DFT results

r²SCAN predicts that Sc$_2$TeS$_2$ in Fddd (temperature: 300) has a r2SCAN BTE lattice thermal conductivity along c at 300 K of 3.38 W m⁻¹ K⁻¹.
r2SCAN+rVV10 predicts that MgCdZn$_2$S$_4$ in I$\bar{4}$ (temperature: 300) has a r2SCAN BTE lattice thermal conductivity along c at 300 K of 8.99 W m⁻¹ K⁻¹.
r²SCAN predicts that Li2Sr2Ge5O13 in P-1 (temperature: 300) has a r2SCAN BTE lattice thermal conductivity along c at 300 K of 1.59 W m⁻¹ K⁻¹.
r²SCAN predicts that Si-I (temperature: 300) has a r2SCAN BTE lattice thermal conductivity along c at 300 K of 162.91 W m⁻¹ K⁻¹. In the lab, Si (Fd-3m) shows a thermal conductivity of 150 W/(m K) (diamond cubic, 300 K).
r²SCAN predicts that Zn3BeSe4 in I-42m (temperature: 300, grain: 20) has a r2SCAN BTE lattice thermal conductivity along c at 300 K of 14.60 W m⁻¹ K⁻¹.
r2SCAN+rVV10 gives HgZn3Te4 in I-42m (temperature: 300) a r2SCAN BTE lattice thermal conductivity along c at 300 K of 2.56 W m⁻¹ K⁻¹.
r2SCAN+rVV10 predicts that MgZnS$_2$ in Pna2$_1$ (temperature: 300) has a r2SCAN BTE lattice thermal conductivity along c at 300 K of 13.21 W m⁻¹ K⁻¹.
r2SCAN+rVV10 gives LaSeBr in P2$_1$/c (temperature: 300) a r2SCAN BTE lattice thermal conductivity along c at 300 K of 1.08 W m⁻¹ K⁻¹.